We ran DFT (PBEsol) on CuSe2 (Pa-3) and found that its ω_log is 12.3 meV, its London magnetic penetration depth of the defect-free crystal is 69 nm, its clean-limit coherence length is 113 nm, its spread of SC gap Δ(k) over the FS is 36 % and its λ × mean-squared phonon energy is 145 meV².
We ran DFT (PBEsol) on monoclinic La7Rh5 (Cm, No. 8) and found that its ω_log is 7.2 meV, its London magnetic penetration depth of the defect-free crystal is 104 nm, its clean-limit coherence length is 155 nm, its spread of SC gap Δ(k) over the FS is 37 % and its λ × mean-squared phonon energy is 50 meV².
We ran r2SCAN meta-GGA on rhombohedral Y4ZnS3 (R-3m, No. 166) (spin-orbit: if heavy) and found that its ω_log is 15.7 meV, its r2SCAN London penetration depth λL in the clean limit, including any SOC correction is 71 nm, its r2SCAN superconducting coherence length in the clean limit, including any spin-orbit correction is 221 nm, its superconducting gap variation across the Fermi surface (r2SCAN, SOC-corrected where applicable) is 41 % and its λ⟨ω²⟩ (r2SCAN, with any SOC correction) is 205 meV².
We ran r2SCAN meta-GGA on orthorhombic Zr4ZnGa3 (Imm2, No. 44) and found that its ω_log is 13.2 meV, its London magnetic penetration depth of the defect-free crystal from r2SCAN is 72 nm, its clean-limit coherence length (r2SCAN) is 394 nm and its r2SCAN-calculated λ × mean-squared phonon energy is 130 meV².
We ran DFT (PBEsol) on cherepanovite (rhodium monoarsenide) and found that its ω_log is 15.8 meV, its London magnetic penetration depth of the defect-free crystal is 75 nm, its clean-limit coherence length is 1026 nm and its λ × mean-squared phonon energy is 128 meV².
When trigonal Sc3Bi2Se (P-3m1, No. 164) is calculated with r2SCAN meta-GGA, the ω_log is 16.2 meV and the r2SCAN-calculated λ × mean-squared phonon energy is 102 meV².
We ran DFT (PBEsol) on cubic PaAs (Fm-3m, No. 225) and found that its ω_log is 11.3 meV and its λ × mean-squared phonon energy is 15 meV².
We ran DFT (PBEsol) on orthorhombic La3PtSi2 (Pnma, No. 62) and found that its ω_log is 10.6 meV, its London magnetic penetration depth of the defect-free crystal is 156 nm, its clean-limit coherence length is 460 nm and its λ × mean-squared phonon energy is 96 meV².